{"formula": "TaCoSi", "sg": "F-43m, no. 216", "case": "temperature: 600, bands: hse06, carriers: holes, doping: 19", "xc": "strained cells' stresses (r2SCAN)", "longitudinal modulus, as AMSET was given it [GPa]": 387}